Computed values

compound, system, functional, remark, result
free pair of neutral gallium and gold atoms, "lowest electronic state found, unrestricted calculation", scalar-relativistic PBE0, unlike r2SCAN's, number of spin-up minus spin-down electrons with the atoms 1.2 Å apart 0.00
gas-phase dissociative electron attachment e⁻ + SiH(NEt2)2 → SiH(NEt2) + NEt2⁻, -, r2SCAN-D4//ωB97X-D3(BJ), not checked against measurements, thermochemical reaction threshold ΔE(0 K) 1.60 eV
[Ga(CH4N2S)(H2O)5]3+ in water, "octahedral, singlet, ligand bound by 1 S; ligand, in any protonation state: thiourea", ωB97M-V/SMD//B3LYP-D4 with no outer waters, -, Ga–S(ligand) Wiberg bond index 0.74; min. Ga–O(aqua) Wiberg bond order (WBO) 0.37; largest Ga–water Wiberg bond order 0.39
amorphous form of InGaZnO4, "In atom (neighbours O at 2.12, 2.13, 2.18 and 2.24 Å; nearest metal Ga at 2.79 Å; 1.79 Å from the defect) with the most spin in its sphere at an O vacancy holding one H (charge 0; as H on metal; the missing O was bonded to 1 In, 1 Ga and 1 Zn; nearest metals Ga at 1.6 Å, In at 1.8 Å, Ga at 2.6 Å, Ga at 3.5 Å and Ga at 3.6 Å)", r²SCAN, not checked against measurements; a learned potential made the glass; the structure isn't a minimum in HSE06; this method's Ga and In couplings were 30 to 70% too small in two measured radicals; the isotropic part lacks core polarization; this form is never the stable one in HSE06, isotropic hyperfine interaction with the indium-115 nucleus 2115 MHz; principal hyperfine parameter Aii of ¹¹⁵In (smallest in magnitude) 2032 MHz; principal value of A(¹¹⁵In) with the second-largest magnitude 2038 MHz; strongest principal hyperfine coupling to the indium-115 nucleus 2276 MHz
isolated slab with 3 metal-atom layers built from bulk P42/nmc ZrO2 in the (001) orientation, "orientation given in the axes of a 3.6 × 3.6 × 5.2 Å cell, both faces clean", r2SCAN+rVV10, not checked against measurements; the k-mesh can miss a band edge, "EA (bulk band edge, mean of both faces) 3.31 eV"
H2 on O-precovered Ru(0001) (11.8 O/nm²), cell cross-section 1.02 nm^2, RPBE//rev-vdW-DF2, "the same calculation in rev-vdW-DF2 missed its lab check on clean surfaces; a stray imaginary mode, so a lower structure may lie near", adsorption energy E_ads (negative = bound) 0.02 eV
(111) face of bare gold, "ordered monolayer of the thiol C2H6S (R-SH → RS* + ½ H2, R = ethyl), 2-molecule cell, 5.49 molecules/nm²", optB88-vdW on rev-vdW-DF2 geometries, not checked against measurements; without the metal adatoms that real thiolates bind; without the herringbone reconstruction, SAM formation energy per molecule vs the unfunctionalized surface and gas-phase precursor (negative if exothermic) -0.55 eV
gas-phase reaction e + IrOBr3 → IrBr3 + O⁺ + 2e, -, CCSD(T)//ωB97X-D3(BJ), not checked against measurements; some of this molecule's thresholds have a large triples correction, thermochemical reaction threshold ΔE(0 K) 17.61 eV
"hydroxylated α-Al2O3(0001) at 15.3 bridging OH per 100 Å², after replacing 10.2 OH per 100 Å² by Cl", 1.37 nm^2 surface supercell, RPBE//r2SCAN+rVV10, "a rebuilt layer, which a real surface needn't reach", "vacuum level offset between the modified and unmodified surfaces (modified minus unmodified), referenced to the bulk-like region of the slab 3.05 eV"
free pair of neutral helium and copper atoms, "state: lowest found, energy reference: free atoms", scalar-relativistic ωB97M-V, not checked against measurements, interaction potential at an internuclear distance of 0.25 Å 774.2 eV; interaction potential at an internuclear distance of 0.3 Å 497.8 eV; interaction potential at an internuclear distance of 0.35 Å 333.4 eV; interaction potential at an internuclear distance of 0.4 Å 231.7 eV; interaction potential at an internuclear distance of 0.45 Å 166.5 eV; interaction potential at an internuclear distance of 0.5 Å 122.9 eV
gaseous ReO, name: rhenium monoxide, CCSD(T)//ωB97X-D3(BJ), not checked against measurements; a ground state's spin is unsure; lacks the spin-orbit correction, adiabatic ionization energy (AIE) 8.38 eV; vertical electron affinity 1.49 eV; adiabatic electron affinity 1.65 eV
gas-phase dissociative electron attachment e⁻ + TiCp(OH)3 → Ti(OH)3 + Cp⁻, -, ωB97M-V//ωB97X-D3(BJ), not checked against measurements, thermochemical reaction threshold ΔE(0 K) 1.00 eV
"a-Si:H (10% H, H12Si108 cell)", "one triplet O2 molecule, at the minimum-energy site of one simulation cell, centre 2.39 Å from the closest atom of the guest-free glass, closest contact O···H = 2.43 Å", PBE0-D3(BJ) on r2SCAN+rVV10 geometries, "not checked against measurements; a learned potential made the glass; the search can miss sites where the gas takes an electron or reacts; for the intact gas, which may also react with the glass", "E_sol (vs. free gas, < 0 if bound) 0.00 eV"
"monolayer of MoS2, then modified (added O: 5.7 per nm²)", "recoil ejection of MoO6S from the surface, COM kick to MoO6S along the outward normal, 1 Mo-O bond to slab, group's Mo at depth 2.66 Å from topmost atom, A_cell = 1.40 nm², T = 0 K", PBEsol on r2SCAN geometries, not checked against measurements, unrelaxed removal energy of neutral MoO6S (all atoms fixed) 2.83 eV
non-crystalline In–Ga–Zn oxide with [In]:[Ga]:[Zn] = 3:1:2, "In atom (bonded to 5 O; 2.83 Å from the defect) at interstitial H (charge -1; as H on metal; nearest metals Zn at 1.8 Å, In at 1.9 Å, In at 2.8 Å, Zn at 3.1 Å and Ga at 3.3 Å)", HSE06 on r2SCAN geometries, "such values missed their lab check, which had only other elements; a learned potential made the glass; usually not the lowest form at this charge", ¹¹⁵In NQCC (C_Q) -194 MHz
gas-phase ligand exchange Ru(CH3)Cp(CO)2 + BH3 → RuHCp(CO)2 + BH2CH3, -, ωB97M-V//ωB97X-D3(BJ), not checked against measurements, enthalpy change from reactants to products at 298 K -85.7 kJ mol⁻¹; Gibbs free energy change for the reaction at 100 °C and 1 bar -95.7 kJ mol⁻¹; Gibbs free energy change for the reaction at 200 °C and 1 bar -98.4 kJ mol⁻¹; Gibbs free energy change for the reaction at 300 °C and 1 bar -101.0 kJ mol⁻¹; Gibbs free energy change for the reaction at 400 °C and 1 bar -103.6 kJ mol⁻¹